Simulation summary

* Al₃BP₃As (Pmm2), +1.5% (001) biaxial strain: MACE-MPA-0 (machine-learned potential) volume 19.2 Å³/atom
* Sc-Ir-Co compound Sc₂IrCo (Fm-3m): HISS density of states within about 0.2 eV of the Fermi level 0.299 states/eV per atom, spin polarisation near the Fermi level -15.15 %, largest spin moment on one atom 1.591 μB